Computed values

Crystal, Space group, System, Method, Calculated widest gap near the Fermi level [eV], Calculated gap between filled and empty levels [eV]
SnCd3Se4, I-42m, "Tl_Sn defect, on 1 of 4 sublattice sites", HSE06, 1.076, 0.000